## cubic BP(110) covered by Td-WTe₂(001)
r²SCAN+rVV10 results
shortest interatomic distance across the interface: 3.53 Å
interfacial dipole shift: -0.60 eV

## orthorhombic La₂TiO₅(001) covered by rutile IrO₂(100)
r²SCAN+rVV10 results
shortest interatomic distance across the interface: 1.86 Å
interfacial dipole shift: 2.25 eV

## P-3m1 PtSe2(0001) on Pnma SrIn2O4(100)
r²SCAN+rVV10 results
shortest interatomic distance across the interface: 2.61 Å
interfacial dipole shift: -0.56 eV

## I4/mcm TiSb2(110) on C2/c NdNbO4(010)
r²SCAN+rVV10 results
shortest interatomic distance across the interface: 1.85 Å
interfacial dipole shift: 0.82 eV

## tetragonal Dy₂O₂Te(102) covered by orthorhombic TiSi(110)
r²SCAN+rVV10 results
shortest interatomic distance across the interface: 1.93 Å
interfacial dipole shift: 1.06 eV

## orthorhombic BaGeO₃(001) covered by cubic LaMg₂(100)
r²SCAN+rVV10 results
shortest interatomic distance across the interface: 2.00 Å
interfacial dipole shift: 1.85 eV

## I-4 BAsO4(100) on F-43m SiC(100)
r²SCAN+rVV10 results
shortest interatomic distance across the interface: 1.20 Å

## orthorhombic SrCaGe(100) covered by cubic Si(111)
r²SCAN+rVV10 results
shortest interatomic distance across the interface: 2.65 Å

## C2/m Hf2Te(001) on P-3m1 Ge2Sb2Te5(0001)
r²SCAN+rVV10 results
shortest interatomic distance across the interface: 2.89 Å
interfacial dipole shift: -0.79 eV

## cubic CdSe(100) covered by δ-NbN(100)
r²SCAN+rVV10 results
shortest interatomic distance across the interface: 2.66 Å
interfacial dipole shift: -0.94 eV

## TiO₂(110) (P4₂/mnm) covered by tetragonal PdHg(101)
r²SCAN+rVV10 results
shortest interatomic distance across the interface: 2.29 Å
interfacial dipole shift: -0.47 eV

## eulytite-type Bi₄Ge₃O₁₂(110) covered by TaN(101̄1) (P6̄2m)
r²SCAN+rVV10 results
shortest interatomic distance across the interface: 1.86 Å
interfacial dipole shift: -0.33 eV